Task: estimate the r2SCAN+rVV10 result for the etch step (*O)3Si(OH) + H2O(g) + H2O(g) → (*O)2Si(OH)2 + *OH + H2O(g) (H2O breaking the Si-O back bond, with a second H2O as the proton's relay) on amorphous SiO2 with 1.4 free OH per nm² (at the Si that starts bonded to O at 1.62, O at 1.64, O at 1.64 and O at 1.66 Å, whose 1.66 Å bond breaks, 1.45 nm² cell) (remark: not checked against measurements; one patch of a glass that a learned potential made; one site of one small amorphous model; the surface is metastable, as it has a lower form).
Answer: combined adsorption energy E_ads of both molecules in the pre-reaction complex (negative if favourable) -2.00 eV, reaction energy ΔEr (free reactants → free products) -2.00 eV, E(adsorbed products) − E(separated reactants) -2.50 eV and desorption energy E_des of the volatile product 0.50 eV

Q: What does harmonic transition-state theory on RPBE//rev-vdW-DF2 give for scission of surface-bound CC(O)CHC(O)O into surface-bound OC(O)CHCO and a carbon adatom on Pt(111)?
A: The log10(k1/s⁻¹), forward step, T = 200 °C is 8.3, the log10(k1/s⁻¹), forward step, T = 300 °C is 9.2, the log10(k1/s⁻¹), forward step, T = 400 °C is 9.8 and the log10(k_rev/s⁻¹) at 300 °C, per site at unit coverages is 3.2.

Task: estimate the DFT (PBEsol) result for the band of the bend of OH bonded to Hf and Zr (mixed with the bend of OH bonded to Zr; the 3rd highest in wavenumber of 3 such; one mode per cell) at the reacting site after the step O-HfCl3* + H2O → O-HfCl2(OH)* + HCl (earlier: HfCl4 binds at O-H and loses Cl as HCl) on hydroxylated monoclinic ZrO2(-111) (bridging OH density 4.5 nm⁻²) (1.3 nm² cell) (remark: not checked against measurements; the product may have lower forms; rough, from few k-points).
Answer: total in-plane IR intensity per cell (both components added) 110 km/mol

Task: estimate the DFT (r2SCAN) result for Ti on Al's site at the threading mixed (a+c) dislocation in AlN [P63mc] (Burgers vector 1/3⟨11-23⟩, line along [0001], glide plane (1-100), lowest core structure found, one defect per 10.0 Å of line) (remark: not checked against measurements).
Answer: Fermi level above the bulk VBM at which the defect at the core changes between charge states +1 and 0 2.64 eV, Fermi level above the bulk VBM at which the defect at the core changes between charge states 0 and -1 3.09 eV, Fermi level above the bulk VBM at which the defect at the core changes between charge states -1 and -2 3.41 eV, ε(+1/0) − E_VBM in the bulk 3.23 eV and ε(0/-1) − E_VBM in the bulk 4.37 eV